DFT results

LAK on r2SCAN geometries predicts that a Ga atom (bonded to 5 O; to 4 O without the defect; 3.50 Å from the defect) at an O vacancy (charge +2; the missing O was bonded to 4 In; nearest metals In at 2.3 Å, In at 2.3 Å, In at 2.6 Å, In at 2.6 Å and In at 3.3 Å) in amorphous indium gallium zinc oxide with an atomic ratio of In:Ga:Zn = 4:2:3 (remark: such values missed their lab check; a learned potential made the glass) has a quadrupole coupling C_Q of ⁷¹Ga of -23.7 MHz.
rev-vdW-DF2 predicts that AlI2* → AlI* + I* on Al/Sc-terminated Al3Sc(111) (remark: this method puts whole depositions too far uphill) has a reaction energy (each species adsorbed separately) of -0.18 eV.
r²SCAN gives kotulskite (PdTe) (#194) (r2SCAN structure) a product ρλ of resistivity and mean free path (constant mean free path, along a) of 14.0 ×10⁻¹⁶ Ω m², a product ρλ of resistivity and mean free path (constant mean free path, along c) of 7.61 ×10⁻¹⁶ Ω m² and a product ρλ of resistivity and mean free path (constant mean free path, from the conductivity's mean over directions) of 10.9 ×10⁻¹⁶ Ω m².
DD-PBE0 on r2SCAN+rVV10 geometries gives perovskite SrHfO3 with 1 La for Sr and 1 N for O in 8 formula units (lowest arrangement found, stress-free, space group Pm) (remark: not checked against measurements) a computed band gap of 5.06 eV.
r2SCAN on r2SCAN+rVV10 geometries gives a C atom (in CF; bonded to F, and to O and Al of the surface) of reacted CF2 (split into CF (on Al and O) and F (on Al)) on bare (0001) surface of α-Al2O3 (coverage 0.73 per nm²) (remark: other products may be lower) a Bader charge of C (ground state) of 1.18 e.
GGA-PBEsol predicts that interstitial Mn in HfZrO4 (Pc) (an ordered alloy, in the lowest form on its migration path) (remark: a rival form or path lies close; not checked against measurements) has a relaxation volume (charge 0) of 9.4 Å³.
r2SCAN with semicore states gives an O atom (bonded to 3 Ga at 1.87 to 1.90 Å) in amorphous In-Ga-Zn oxide (In:Ga:Zn = 3:1:1) (defect-free, quenched sample 3) (remark: such values missed their lab check; a learned potential made the glass) a quadrupole coupling C_Q of ¹⁷O of 6.29 MHz.
RPBE ΔSCF on r2SCAN+rVV10 geometries gives a Hf atom (in Cl3Hf; bonded to 3 Cl, and to 4 Mo of the surface) of the adsorbed product of the step HfCl4 → HfCl3* + Cl* on adsorbate-free Mo(110) (coverage 0.89 per nm²) (remark: not checked against measurements; the product may have lower forms; less sure for a transition metal in a compound) a core-level Hf 4f7/2 binding-energy shift (relative to Hf bonded to 4 Cl in gaseous HfCl4, after adding the adsorbate-free surface's work function) of -4.10 eV.
optB88-vdW//r2SCAN+rVV10 gives (dimethylamino)trimethylsilane adsorbed on aminated m-HfO2(001) slab carrying bridge-bonded NH2 (3.8 nm⁻²) and bridge-bonded OH (3.8 nm⁻²) (1.06 nm² cell) (remark: not checked against measurements; the slab has a lower form) a molecular adsorption energy (negative if bound) of -0.81 eV.
HSE06 on r2SCAN geometries predicts that a Zn atom (bonded to 4 O; 2.99 Å from the defect) at interstitial H (charge -1; as H on metal; nearest metals Zn at 1.7 Å, Zn at 1.8 Å, In at 2.7 Å, Zn at 2.7 Å and Zn at 2.9 Å) in amorphous indium zinc oxide with an atomic In:Zn ratio of 1:3 (remark: such values missed their lab check; a learned potential made the glass; usually not the lowest form at this charge) has a quadrupole coupling C_Q of ⁶⁷Zn of -19.5 MHz.
r2SCAN molecular dynamics predicts that the C primary knock-on atom (PKA) in SiC (#216) (bonded to 4 Si, 184-atom cell at 0 K, kicked about 3° off [111], 68° from pointing at a bonded neighbour, on a line that passes 1.6 Å from the Si atom 3.2 Å ahead) (remark: not checked against measurements; from the kinematics of one head-on collision with a free atom) has a minimum Xe ion energy to give the threshold recoil (for any lasting damage) of 64.1 eV and a minimum electron energy to give the threshold recoil (for any lasting damage) of 98.4 keV.
r²SCAN gives an O atom (bonded to 3 In and 1 Zn; 3.58 Å from the defect) at an O vacancy (charge +2; the missing O was bonded to 2 In and 1 Zn; nearest metals Zn at 2.8 Å, In at 2.9 Å, Zn at 3.2 Å, In at 3.3 Å and Ga at 3.6 Å) in amorphous InGaZnO4 of low density (5.53 g/cm³) (remark: such values missed their lab check; a learned potential made the glass; the sign means little, as η is near 1) a quadrupole coupling C_Q of ¹⁷O of -1.75 MHz and a field-gradient asymmetry η of 0.92.
r2SCAN+rVV10//rev-vdW-DF2 gives the reaction IrO(cod)* → IrO* + cod* on Ir(211) (cod: 1,5-cyclooctadiene) (remark: the same calculation in rev-vdW-DF2 missed its lab check) an activation barrier from the adsorbed reactant of 1.00 eV.
HSE06 predicts that the diamond-cubic Si Σ17 (223)/[1-10] symmetric tilt GB (remark: not checked against measurements; a lower structure may exist; may depend on the cell's size) has a grain boundary energy of 0.480 J/m².
ωB97M-V//ωB97X-D3(BJ) predicts that the gas-phase dissociation Mn(MeCp)(CO) → Mn(CO) + MeCp (remark: not checked against measurements; a ligand is only loosely held, with no true bond) has a bond dissociation energy at 0 K of 2.74 eV.
RPBE//r2SCAN+rVV10 predicts that the removal of one surface atom as SiF4(g) on α-cristobalite SiO2(101) with an initial single-silanol density of 4.9 nm⁻², following HF adsorption at 4.9 nm⁻² (1.63 nm² cell) (remark: not checked against measurements; an upper bound) has a removal energy (at the easiest site found, with any ligands taken from the surface) of 4.02 eV.
r2SCAN+rVV10 predicts that a C atom (bonded to 3 H and Si; C-Si 1.87 Å; one of 3 alike) of intact adsorbed SiMe4 on 0.25 ML O(hcp)/Ru(0001)-(2×2) (coverage 0.99 per nm²) has a bond length C-H of 1.09 Å and a height above the adsorbate-free surface's top heavy atom of 2.9 Å.
r2SCAN+rVV10 + harmonic transition-state theory on rescaled r2SCAN geometries and vibrations predicts that H migration by the interstitial mechanism in Ni2Al3 (P-3m1) (no tunneling, in the slowest direction, nearly isotropic) (remark: not checked against measurements) has a log10 of the diffusivity in m²/s (100 °C) of -14.7, a log10 of the diffusivity in m²/s (400 °C) of -10.7, a log10 of the diffusivity in m²/s (800 °C) of -9.0, an activation energy of diffusion (Arrhenius slope at 400 °C) of 0.65 eV and a log10 of the diffusion prefactor D0 in m²/s (400 °C) of -5.9.
DD-RSH-CAM gives the Al_i defect in ferroelectric LiTaO3 (remark: a lower state may be missing; the guest may have taken a host atom's site; this method missed its lab check on levels) a zero phonon line (hole capture at charge +2) of 5.82 eV, a relaxation energy (hole capture at charge +2) of 0.69 eV, a mean phonon energy (hole capture at charge +2) of 95 meV, a lower bound on the Huang Rhys factor (hole capture at charge +2) of 7.3, a classical barrier to nonradiative capture (hole capture at charge +2) of 9.61 eV and an emission peak if radiative (hole capture at charge +2) of 5.14 eV.
DD-r2SCAN predicts that the (B_Ga–F_i) defect complex in wurtzite GaN (in its lowest form at each charge) (remark: not checked against measurements) has a lowest principal value of the elastic dipole (positive if it expands the crystal) (charge -1, Fermi level at the valence band top) of -7.7 eV, a middle principal value of the elastic dipole (positive if it expands the crystal) (charge -1, Fermi level at the valence band top) of -7.7 eV and a highest principal value of the elastic dipole (positive if it expands the crystal) (charge -1, Fermi level at the valence band top) of 24.1 eV.
rev-vdW-DF2 gives the carbon-depositing step CCO* → CO* + C* on the (111) face of rhodium (remark: not checked against measurements) a reaction energy (each species adsorbed separately) of -0.75 eV.
B2GP-PLYP-D3(BJ)//ωB97X-D3(BJ) gives the gas-phase dissociation SnH2Et → SnH2 + C2H5 (remark: not checked against measurements) a bond dissociation energy at 0 K of 1.52 eV.
HSE06 ΔSCF predicts that a Ga atom (bonded to 3 N at 1.92 to 1.98 Å; 1.8 Å from the defect's centre; 0.8 Å into the GaN from the interface at the Ga face (0001) of GaN) at an N vacancy (charge 0; spin moment 1 μB; 1.4 Å into the GaN from the interface at the Ga face (0001) of GaN) in a stack of Si3N4 on the polar planes of GaN (remark: atoms' shifts narrowly missed their lab check; one small model of the interface; the mean of any spin-split line; includes a move of the unpaired electrons, which photoemission may not show) has a core-level Ga 2p binding-energy shift (relative to the mean line inside the GaN without the defect) of -0.07 eV.
LAK on r2SCAN geometries predicts that a Zn atom (bonded to 5 O; to 6 O without the defect; 2.62 Å from the defect) at an O vacancy holding one H (charge -1; as H on metal; the missing O was bonded to 1 In and 3 Zn; nearest metals Ga at 1.5 Å, In at 1.8 Å, Zn at 2.5 Å, Zn at 2.6 Å and Zn at 3.3 Å) in amorphous In-Ga-Zn oxide (In:Ga:Zn = 1:1:4) (remark: such values missed their lab check; a learned potential made the glass; metals trap two of the electrons, and in HSE06 such forms are almost never as stable as charge +1) has a quadrupole coupling C_Q of ⁶⁷Zn of 19.9 MHz.
PW6B95-D3(BJ)//ωB97X-D3(BJ) predicts that the gas-phase ligand exchange Ni(acac)2 + AlCl3 → Ni(acac)Cl + Al(acac)Cl2 (acac: acetylacetonate) (remark: not checked against measurements; a ground state's spin is unsure) has a reaction enthalpy at 298 K of -111.0 kJ/mol.
B3LYP-D4/C-PCM gives the third transition state in the aqueous cleavage of the B-N bond of B(NH2)(OH)-NHB(NH2)2 (a cluster model of boron nitride) by HF2⁻ (3 further explicit waters, etchant at 1 mol/L, associative path; at this point: H transfer) a B-N distance (bond to the leaving group) of 1.626 Å and a magnitude of the imaginary frequency of 639 cm-1.
ωB97M-V//PBE0-D3(BJ) gives the gas-phase reaction MoH5 → MoH4 + H (remark: not checked against measurements) a bond dissociation enthalpy at 298 K of 207.0 kJ/mol, a Gibbs energy of reaction at 298 K and 1 bar of 179 kJ/mol, a Gibbs energy of reaction at 500 K and 1 bar of 159 kJ/mol and a Gibbs energy of reaction at 700 K and 1 bar of 138 kJ/mol.
r²SCAN predicts that an ordered alloy with germanium at a site fraction x = 1/8 on the aluminum sublattice of AlN (#186) (wurtzite structure, neutral Al7GeN8 cell of symmetry P3m1, in shear on (10-10) along [-12-10], other stresses relaxed) (remark: run without spin, though a magnetic state lies lower at the highest stress) has a true shear stress (at 1.4% shear strain) of 0.50 GPa, a true shear stress (at 2.4% shear strain) of 1.40 GPa, a true shear stress (at 3.5% shear strain) of 2.41 GPa, a true shear stress (at 7% shear strain) of 5.98 GPa, a true shear stress (at 10.5% shear strain) of 9.50 GPa and a true shear stress (at 14% shear strain) of 12.6 GPa.
ωB97X-D3(BJ) gives the transition state of the gas-phase oxidative addition Ru(cod)(CO)2 + NH3 → RuH(NH2)(cod)(CO)2 (singlet path; cod: 1,5-cyclooctadiene) a N-H distance (breaking bond) of 1.49 Å, a N-H Mayer bond order (breaking bond) of 0.20, a Ru-N distance (forming bond) of 2.15 Å, a Ru-N Mayer bond order (forming bond) of 0.65, a Ru-H distance (forming bond) of 1.63 Å and a Ru-H Mayer bond order (forming bond) of 0.60.
RPBE//rev-vdW-DF2 gives N(CH3)2* + NH3* → HN(CH3)2* + NH2* on HfN(100) (Hf/N termination) (remark: not checked against measurements; the program warned about an electronic state) a reaction energy (each species adsorbed separately) of 0.22 eV.
optB88-vdW//r2SCAN+rVV10 predicts that the reaction [C6H5N]H* + Ru(EtCp)2 → [C6H5N]Ru(EtCp)* + EtCpH (Ru(EtCp)2 = bis(ethylcyclopentadienyl)ruthenium) at a full inhibitor layer of aniline (bound by aniline + OH* → C6H6N* + H2O; 3.9 per nm²), less one molecule per cell, on OH-terminated amorphous Ta2O5 (4.7 OH nm⁻²) (1.27 nm² cell) (remark: not checked against measurements; crowded by its periodic images; one patch of a glass that a learned potential made; the slab has a lower form) has an activation barrier (from the adsorbed state) of 2.64 eV.
GGA-PBEsol predicts that the (Ti_Ag–Va_Ag) defect complex in 3C-Ag (in the lowest form on its migration path) (remark: a rival form or path lies close; this method missed its lab check) has a relaxation volume of -5.6 Å³.